{"formula": "VRe2Si2", "sg": "P4/mbm", "xc": "r2SCAN", "maximum local moment m_max [μB]": 1.70, "saturation magnetisation μ_0M_s [T]": 0.00, "magnitude of the spin polarization at the Fermi level [%]": 0.0, "energy gain of the FM state over the most stable alternative spin configuration [meV per magnetic atom]": -187}